formula; theory; remark; thermochemical threshold at 0 K [eV]
Cl⁺ fragment ion production via e⁻ + WClBr4 → WBr4 + Cl⁺ + 2e⁻ in the gas phase; B2GP-PLYP-D3(BJ)//ωB97X-D3(BJ); not checked against measurements; 15.71
the gas-phase dissociative electron attachment e⁻ + VO(NH2)2 → VO(NH2) + NH2⁻; ωB97M-V//ωB97X-D3(BJ); "not checked against measurements; unsure, as CCSD(T) disagrees"; 3.29
gas-phase electron-impact dissociative ionization e + PO(OH)2 → PO(OH)⁺ + OH + 2e; B2GP-PLYP-D3(BJ)//ωB97X-D3(BJ); not checked against measurements; 13.28
gas-phase dissociative electron attachment e⁻ + PtMe3 → PtMe2 + CH3⁻; PBE0-D3(BJ)//ωB97X-D3(BJ); not checked against measurements; 1.38